Calculated properties

DFT (PBEsol) predicts that the neutral point defect Va_Al in tetragonal TiTaAl2 in P4/mmm, No. 123 (32-atom supercell, elemental reference states) has a formation energy of 3.00 eV.

DFT (r2SCAN) predicts that monoclinic Ga5As2Sb3 in Cm, No. 8 has a lattice constant a of 7.295 Å, a lattice constant b of 4.212 Å and a lattice constant c of 17.37 Å.

DFT (r2SCAN) predicts that rhombohedral Co2AgCu4 in R3m, No. 160 has a density of states within about 0.4 eV of the Fermi level of 0.474 states/eV per atom, a spin polarisation near the Fermi level of -42.10 % and a largest spin moment on one atom of 1.994 μB.

DFT (PBEsol) predicts that Mn2FeC6N6 in P-31m has a largest spin moment on one atom of 4.173 μB.

DFT (PBEsol) predicts that BaSrBiAt in R3m has a hole mass (harmonic mean over directions) of 0.324 m_e, a shear modulus (Hill average) of 12.03 GPa, a Young's modulus (Hill average) of 30.49 GPa, an elastic constant C11 of 41.11 GPa and an elastic constant C12 of 13.78 GPa.

DFT (PBEsol) gives the neutral point defect Va_K (9-fold site) in monoclinic K3LiIrO4 in C2/c, No. 15 (36-atom supercell, elemental reference states) a formation energy of 1.85 eV.

DFT (r2SCAN) gives the neutral point defect Va_Si (4-fold site) in rhombohedral Ta2RuNiSi2 in R3m, No. 160 (simulation box of 24 atoms) a mean outward shift of the defect site's first shell of neighbours of 0.008 Å and a largest shift of a host atom of 0.139 Å.

DFT (PBEsol) predicts that the (10-10) hexagonal GdPdSb surface in P63mc, No. 186 (t_film = 3.9 Å) has a net magnetic moment of 2.37 μB per atom.

r2SCAN+D3(BJ) gives cubic Ti3Zn3N in Fd-3m, No. 227 a density of states within about 0.4 eV of the Fermi level of 0.675 states/eV per atom.

DFT (r2SCAN) predicts that the point defect In_Fe in orthorhombic Li2FeBr4 in Cmmm, No. 65 (substitution level 1/4) has a net spin moment of the cell of 11 μB and a largest spin moment on one atom of 3.532 μB.

hybrid DFT (HSE06) gives the (001) monoclinic LiBeN surface in P21/c, No. 14 (t_film = 9.4 Å) a calculated band gap of 2.65 eV.

DFT (LDA) predicts that the (110) surface of Hg2SSe in I-42d (10.6 Å film) has an electron affinity of 5.10 eV.

DFT (r2SCAN) predicts that the neutral point defect Cd_Yb (14-fold site) in tetragonal Yb5Cu2Cd in I4/mcm, No. 140 (32-atom supercell, elemental reference states) (remark: doubtful) has a formation energy of -0.09 eV.

BEEF-vdW predicts that monoclinic W2N3 in Cm, No. 8 (remark: doubtful: the average over energy may be far from the value at the Fermi level itself, and can even change the other way) has a density of states within about 0.4 eV of the Fermi level of 0.102 states/eV per atom.

DFT (PBEsol) gives the point defect Sb_Ge (site 1 of 3) in a sheet of Ge4SSe3 (substitution level 1/16) (remark: doubtful: the moment doesn't fit the electron count, so bands are partly filled on this k-mesh) a calculated widest gap near the Fermi level of 0.645 eV and a calculated gap between filled and empty levels of 0.000 eV.

AM05 gives rhombohedral Co3Cu in R-3m, No. 166 a calculated band gap of 0.00 eV.

DFT (PBEsol) gives the (001) monoclinic Pt2Ni8Ga surface in C2/m, No. 12 (t_film = 10.9 Å) a density of states within about 0.2 eV of the Fermi level of 1.511 states/eV per atom, a spin polarisation near the Fermi level of -56.87 % and a largest spin moment on one atom of 0.600 μB.

HSE03 gives trigonal LaScNi2Sn2 in P-3m1, No. 164 a density of states within about 0.2 eV of the Fermi level of 0.356 states/eV per atom.

r2SCAN+D3(BJ) gives a neutral Ga vacancy (site 1 of 2) in Ga2AlB2As5 in R3m (30-atom cell, from the pure elements) (remark: doubtful: it includes the strain energy of another functional's geometry) a formation energy of 2.53 eV.

hybrid DFT (HSE06) gives the neutral point defect Va_Ga in orthorhombic BaGa2O4 in Ama2, No. 40 (simulation box of 42 atoms) a calculated widest gap near the Fermi level of 2.038 eV, a calculated gap between filled and empty levels of 1.799 eV, a net spin moment of the cell of 1 μB and a largest spin moment on one atom of 0.782 μB.

vdW-DF-C09 gives a (110) slab of TiAg2Al (thickness ≈ 8 Å, Nb substituted for the outermost Ti) a work function of 4.28 eV.

SOGGA gives rhombohedral NiSnO3 in R-3, No. 148 a net magnetic moment of 0.40 μB per atom.

DFT (PBEsol) predicts that the point defect W_Nb in tetragonal Rb2NbSeCl5 in I4mm, No. 107 (substitution level 1/4) has a substitution energy of 2.28 eV.

hybrid DFT (HSE06) gives the (100) monoclinic BaCuBSe3 surface in C2/m, No. 12 (t_film = 5.1 Å) (remark: doubtful: it includes the strain energy of another functional's geometry) a surface energy of 0.27 J/m².